Simulation summary

Formula	Space group	Case	Theory	Result
Ag₅Zn₄Al	P4/mmm, No. 123	-	PET-OMAD-S (machine-learned potential)	lowest zone-centre optic mode frequency (negative when imaginary) 48.28 cm-1
Y₄SnPTe₂	Imma, No. 74	C2/m order with 62% unlike pairs	DFT (PBEsol)	formation enthalpy -1.29 eV/atom
Fe₂Co₇Ni₃	Cm, No. 8	-	HSE12s	total magnetic moment per atom 1.93 Bohr magnetons per atom
Cd₄HfSiO₈	P2/m, No. 10	-	LAK	directional harmonic mean hole mass ⟨1/mh*⟩⁻¹ 2.670 mₑ